{"compound": "H_i in a-In-Ga-Zn-O (In:Ga:Zn = 10:1:1)", "system": "structure 2, 177 atoms per cell, EF = EC, μ = ½E(H2)", "method": "DD-PBE0", "remark": "a learned potential made the glass; the activation energy is too high, to judge by measurements", "formation plus migration energy for long-range diffusion, from the lowest-energy site, charge state +1 [eV]": 0.23}
{"compound": "H_i in a-Ga-Zn-O (Ga:Zn = 2:1)", "system": "averaged over samples, Fermi level at EC, chemical potential from ½H2", "method": "DD-PBE0", "remark": "a learned potential made the glass; the activation energy is too high, to judge by measurements", "formation plus migration energy for long-range diffusion, from the lowest-energy site, charge state +1 [eV]": 1.57}
{"compound": "an O vacancy in amorphous In-Ga-Zn oxide (In:Ga:Zn = 4:1:1)", "system": "174-atom sample no. 7, Fermi level at the conduction band minimum, against ½O2", "method": "DD-PBE0", "remark": "a learned potential made the glass; not checked against measurements", "formation plus migration energy for long-range diffusion, from the lowest-energy site, charge state +2 [eV]": 3.74}
{"compound": "interstitial H in amorphous In-Ga-Zn oxide (In:Ga:Zn = 1:1:4)", "system": "156-atom sample no. 2, Fermi level at the conduction band minimum, against ½H2", "method": "r2SCAN meta-GGA", "remark": "a learned potential made the glass; the activation energy is too high, to judge by measurements", "formation plus migration energy for long-range diffusion, from the lowest-energy site, charge state +1 [eV]": -0.06}
{"compound": "oxygen vacancy in low-density amorphous InGaZnO4 (5.24 g/cm³)", "system": "structure 7, 168 atoms per cell, EF = EC, μ = ½E(O2)", "method": "r2SCAN meta-GGA", "remark": "a learned potential made the glass; not checked against measurements; corrected for the glass's own relaxation; a lower path may be missing", "formation plus migration energy for long-range diffusion, from the lowest-energy site, charge state +2 [eV]": 3.69}
{"compound": "V_O in amorphous Ga-Zn-O (Ga:Zn = 1:1 at. ratio)", "system": "structure 5, 162 atoms per cell, EF = EC, μ = ½E(O2)", "method": "DD-PBE0", "remark": "a learned potential made the glass; not checked against measurements; the highest saddle's energy is only estimated; a lower path may be missing", "formation plus migration energy for long-range diffusion, from the lowest-energy site, charge state +2 [eV]": 6.20}
{"compound": "an O vacancy in amorphous In2O3", "system": "180-atom sample no. 7, Fermi level at the conduction band minimum, against ½O2", "method": "HSE06 hybrid DFT", "remark": "a learned potential made the glass; not checked against measurements; corrected for the glass's own relaxation", "formation plus migration energy for long-range diffusion, from the lowest-energy site, charge state +2 [eV]": 2.64}
{"compound": "interstitial H in amorphous In-Ga-Zn oxide (In:Ga:Zn = 2:3:1)", "system": "174-atom sample no. 3, Fermi level at the conduction band minimum, against ½H2", "method": "r2SCAN meta-GGA", "remark": "a learned potential made the glass; the activation energy is too high, to judge by measurements", "formation plus migration energy for long-range diffusion, from the lowest-energy site, charge state +1 [eV]": 0.29}
{"compound": "O-vacancy defect in a-In-Ga-Zn-O of metal composition In:Ga:Zn = 1:4:1 (atomic)", "system": "structure 4, 174 atoms per cell, EF = EC, μ = ½E(O2)", "method": "HSE06 hybrid DFT", "remark": "a learned potential made the glass; not checked against measurements", "formation plus migration energy for long-range diffusion, from the lowest-energy site, charge state +2 [eV]": 3.99}
{"compound": "H interstitial defect in amorphous Ga2O3", "system": "structure 2, 180 atoms per cell, EF = EC, μ = ½E(H2)", "method": "HSE06 (relaxed in HSE06)", "remark": "a learned potential made the glass; the activation energy is too high, to judge by measurements", "formation plus migration energy for long-range diffusion, from the lowest-energy site, charge state +1 [eV]": 1.21}
{"compound": "H_i in a-In-Zn-O (In:Zn = 1:2)", "system": "structure 2, 156 atoms per cell, EF = EC, μ = ½E(H2)", "method": "HISS", "remark": "a learned potential made the glass; the activation energy is too high, to judge by measurements; corrected for the glass's own relaxation", "formation plus migration energy for long-range diffusion, from the lowest-energy site, charge state +1 [eV]": 0.33}
{"compound": "H_i in a-In-Ga-Zn-O (In:Ga:Zn = 3:2:1)", "system": "structure 5, 174 atoms per cell, EF = EC, μ = ½E(H2)", "method": "HSE06 (relaxed in HSE06)", "remark": "a learned potential made the glass; the activation energy is too high, to judge by measurements", "formation plus migration energy for long-range diffusion, from the lowest-energy site, charge state +1 [eV]": 0.17}
{"compound": "interstitial H in amorphous In-Ga-Zn oxide (In:Ga:Zn = 1:3:2)", "system": "168-atom sample no. 4, Fermi level at the conduction band minimum, against ½H2", "method": "r2SCAN meta-GGA", "remark": "a learned potential made the glass; the activation energy is too high, to judge by measurements", "formation plus migration energy for long-range diffusion, from the lowest-energy site, charge state +1 [eV]": 0.39}
{"compound": "an O vacancy in amorphous In-Zn oxide (In:Zn = 2:1)", "system": "168-atom sample no. 2, Fermi level at the conduction band minimum, against ½O2", "method": "r2SCAN meta-GGA", "remark": "a learned potential made the glass; not checked against measurements; the highest saddle's energy is only estimated", "formation plus migration energy for long-range diffusion, from the lowest-energy site, charge state +2 [eV]": 2.14}
{"compound": "H_i in a-In-Ga-Zn-O (In:Ga:Zn = 3:1:2)", "system": "structure 2, 168 atoms per cell, EF = EC, μ = ½E(H2)", "method": "r2SCAN meta-GGA", "remark": "a learned potential made the glass; the activation energy is too high, to judge by measurements", "formation plus migration energy for long-range diffusion, from the lowest-energy site, charge state +1 [eV]": -0.09}
{"compound": "an O vacancy in amorphous Ga-Zn oxide (Ga:Zn = 5:1)", "system": "174-atom sample no. 7, Fermi level at the conduction band minimum, against ½O2", "method": "HSE06 (relaxed in HSE06)", "remark": "a learned potential made the glass; not checked against measurements", "formation plus migration energy for long-range diffusion, from the lowest-energy site, charge state +2 [eV]": 5.09}